First-principles data

At the PBE+D3(BJ) level, a sheet of YMoSe3 (space group P3m1) (2 layers) shows a mean nearest-neighbour (NN) spacing of 2.548 angstrom, a thickness d from the bottommost to the topmost atom of 16.16 angstrom and an average interlayer spacing of 9.521 angstrom.
According to DFT (PBE), a two-dimensional (2D) nanosheet of Ge3H (with Cl for the outermost H) has a mean nearest-neighbour (NN) spacing of 2.333 angstrom, a thickness d from the bottommost to the topmost atom of 11.80 angstrom and a substituent–host nearest-neighbor distance in the film of 2.181 angstrom.
At the DFT (PBEsol) level, the (001) surface of beta-SbO2 (space group C2/c) (11.7 Å film) (remark: doubtful: the cells may differ in a second way, such as a distortion that only some of them made, so their differences needn't come from the stated change) shows a mean nearest-neighbour (NN) spacing of 2.014 angstrom and a minimum distance between any two atoms of 1.969 angstrom.
At the DFT (PBE) level, the (10-10) surface of HfN (space group P63/mmc) (10.9 Å film) shows a mean nearest-neighbour (NN) spacing of 2.231 angstrom, a film thickness (nucleus to nucleus) of 9.589 angstrom and a minimum distance between any two atoms of 2.185 angstrom.
According to DFT (PBEsol), the (10-10) surface of Sn3SeTe2 (space group P-3m1) (11.4 Å film) has a mean nearest-neighbour (NN) spacing of 2.932 angstrom, a film thickness (nucleus to nucleus) of 10.21 angstrom and a minimum distance between any two atoms of 2.804 angstrom.
At the r2SCAN meta-GGA level, the (110) facet of ZrCoBi (space group F-43m, no. 216) (4.4 Å film) shows a mean nearest-neighbour (NN) spacing of 2.405 angstrom, a film thickness (nucleus to nucleus) of 2.864 angstrom and a minimum distance between any two atoms of 2.240 angstrom.
At the DFT (PBE) level, the (10-10) facet of thallium monoselenide (TlSe) (space group P6_3/mmc, no. 194) (13.5 Å film) shows a mean nearest-neighbour (NN) spacing of 2.902 angstrom, a film thickness (nucleus to nucleus) of 10.68 angstrom and a minimum distance between any two atoms of 2.814 angstrom.
According to DFT (PBEsol), the (010) facet of ordered Al0.75Ga0.25P (space group Cm, no. 8) (3.9 Å film) has a mean nearest-neighbour (NN) spacing of 2.295 angstrom, a film thickness (nucleus to nucleus) of 2.356 angstrom and a minimum distance between any two atoms of 2.283 angstrom.
According to DFT (PBEsol), the (110) facet of TaMo (space group Pm-3m, no. 221) (9.0 Å film) has a mean nearest-neighbour (NN) spacing of 2.708 angstrom, a film thickness (nucleus to nucleus) of 6.703 angstrom and a minimum distance between any two atoms of 2.691 angstrom.
At the DFT (PBE) level, the (11-20) surface of CdHgZnS3 (space group P3m1) (4.1 Å film) shows a mean nearest-neighbour (NN) spacing of 2.383 angstrom, a film thickness (nucleus to nucleus) of 2.562 angstrom and a minimum distance between any two atoms of 2.268 angstrom.
According to DFT (PBEsol), the (010) surface of CV2 (space group Pbcn) (8.5 Å film) has a mean nearest-neighbour (NN) spacing of 1.958 angstrom, a film thickness (nucleus to nucleus) of 6.966 angstrom and a minimum distance between any two atoms of 1.917 angstrom.
According to DFT (PBEsol), the (110) surface of rock-salt NaCl (space group Fm-3m) (15.8 Å film) has a mean nearest-neighbour (NN) spacing of 2.755 angstrom, a film thickness (nucleus to nucleus) of 13.90 angstrom and a minimum distance between any two atoms of 2.693 angstrom.
At the DFT (PBE) level, the (0001) facet of Cu3Sn (space group P6_3/mmc, no. 194) (4.3 Å film) shows a mean nearest-neighbour (NN) spacing of 2.626 angstrom, a film thickness (nucleus to nucleus) of 2.498 angstrom and a minimum distance between any two atoms of 2.565 angstrom.
According to DFT (PBE), the (101) surface of CuO (space group P42/mmc) (7.7 Å film) has a mean nearest-neighbour (NN) spacing of 1.882 angstrom, a film thickness (nucleus to nucleus) of 6.186 angstrom and a minimum distance between any two atoms of 1.843 angstrom.
According to r2SCAN meta-GGA, the (11-20) facet of In2Ga2AlP5 (space group R3m, no. 160) (6.0 Å film) has a mean nearest-neighbour (NN) spacing of 2.391 angstrom, a film thickness (nucleus to nucleus) of 4.693 angstrom and a minimum distance between any two atoms of 2.312 angstrom.
At the r2SCAN+D3(BJ) level, a sheet of PbGa2GeTe2 (space group C2/m) (1 layer) shows a mean nearest-neighbour (NN) spacing of 2.594 angstrom, a thickness d from the bottommost to the topmost atom of 8.559 angstrom, a length of lattice vector a of 4.224 angstrom and a lattice constant b of 7.333 angstrom.
According to r2SCAN+D3(BJ), a two-dimensional (2D) nanosheet of WMoS2Se2 (space group Pm, no. 6) (1 layer) has a mean nearest-neighbour (NN) spacing of 2.446 angstrom, a thickness d from the bottommost to the topmost atom of 3.361 angstrom, a length of lattice vector a of 3.235 angstrom and a lattice constant b of 5.603 angstrom.
According to DFT (PBE), the (100) surface of LaPt2GeSi (space group P4/nmm) (6.5 Å film) has a mean nearest-neighbour (NN) spacing of 2.603 angstrom, a film thickness (nucleus to nucleus) of 4.590 angstrom and a minimum distance between any two atoms of 2.383 angstrom.
According to r2SCAN meta-GGA, the (11-20) surface of AgCu2 (space group P-3m1) (5.4 Å film) has a mean nearest-neighbour (NN) spacing of 2.483 angstrom, a film thickness (nucleus to nucleus) of 4.299 angstrom and a minimum distance between any two atoms of 2.402 angstrom.
At the DFT (PBEsol) level, a (001)-oriented film of tungsten (W) (about 8 Å thick, with Ag for the outermost W) shows a mean nearest-neighbour (NN) spacing of 2.578 angstrom, a thickness d from the bottommost to the topmost atom of 7.938 angstrom and a substituent–host nearest-neighbor distance in the film of 2.615 angstrom.
According to DFT (PBEsol), the (100) facet of ordered AlP0.4As0.6 (space group I-4m2, no. 119) (7.9 Å film) has a mean nearest-neighbour (NN) spacing of 2.383 angstrom, a film thickness (nucleus to nucleus) of 6.736 angstrom and a minimum distance between any two atoms of 2.336 angstrom.
At the DFT (PBE) level, the (010) facet of MnRuP2 (space group Pmc2_1, no. 26) (18.3 Å film) shows a mean nearest-neighbour (NN) spacing of 2.260 angstrom, a film thickness (nucleus to nucleus) of 17.27 angstrom and a minimum distance between any two atoms of 2.236 angstrom.
According to DFT (PBEsol), the (10-10) facet of Fe2P-type dinickel phosphide (5.0 Å film) has a mean nearest-neighbour (NN) spacing of 2.214 angstrom, a film thickness (nucleus to nucleus) of 3.505 angstrom and a minimum distance between any two atoms of 2.197 angstrom.
According to DFT (PBE), the (010) facet of Zr3RuW2Si3 (space group Amm2, no. 38) (6.1 Å film) has a mean nearest-neighbour (NN) spacing of 2.575 angstrom, a film thickness (nucleus to nucleus) of 4.649 angstrom and a minimum distance between any two atoms of 2.436 angstrom.
At the DFT (PBEsol) level, the (10-10) facet of Mg6SeTe5 (space group P-3m1, no. 164) (3.6 Å film) shows a mean nearest-neighbour (NN) spacing of 2.655 angstrom, a film thickness (nucleus to nucleus) of 3.609 angstrom and a minimum distance between any two atoms of 2.592 angstrom.
At the DFT (PBE) level, the (111) facet of antifluorite potassium hexachloroplatinate(IV) (space group Fm-3m, no. 225) (5.8 Å film) shows a mean nearest-neighbour (NN) spacing of 2.553 angstrom, a film thickness (nucleus to nucleus) of 2.719 angstrom and a minimum distance between any two atoms of 2.350 angstrom.
At the DFT (PBEsol) level, the (010) facet of WNbO4 (space group Cmmm, no. 65) (10.6 Å film) shows a mean nearest-neighbour (NN) spacing of 1.954 angstrom, a film thickness (nucleus to nucleus) of 9.897 angstrom and a minimum distance between any two atoms of 1.877 angstrom.
According to DFT (PBE), the (101) facet of CuAl2-type Ta2Ni (7.7 Å film) has a mean nearest-neighbour (NN) spacing of 2.535 angstrom, a film thickness (nucleus to nucleus) of 6.030 angstrom and a minimum distance between any two atoms of 2.413 angstrom.
According to DFT (PBEsol), the (010) facet of NaCoF4 (space group Cmmm, no. 65) (10.7 Å film) has a mean nearest-neighbour (NN) spacing of 1.957 angstrom, a film thickness (nucleus to nucleus) of 9.739 angstrom and a minimum distance between any two atoms of 1.815 angstrom.
According to DFT (PBEsol), the (111) facet of lithium arsenide (Li3As) (space group Pm-3m, no. 221) (4.5 Å film) has a mean nearest-neighbour (NN) spacing of 2.640 angstrom, a film thickness (nucleus to nucleus) of 2.227 angstrom and a minimum distance between any two atoms of 2.640 angstrom.
At the DFT (PBE) level, the (100) surface of TiFeB2 (space group Pmn21) (4.5 Å film) (remark: not the ground state) shows a mean nearest-neighbour (NN) spacing of 1.964 angstrom, a film thickness (nucleus to nucleus) of 3.185 angstrom and a minimum distance between any two atoms of 1.743 angstrom.
According to DFT (PBEsol), the (110) facet of δ′-dititanium nitride (4.4 Å film) has a mean nearest-neighbour (NN) spacing of 1.954 angstrom, a film thickness (nucleus to nucleus) of 2.828 angstrom and a minimum distance between any two atoms of 1.917 angstrom.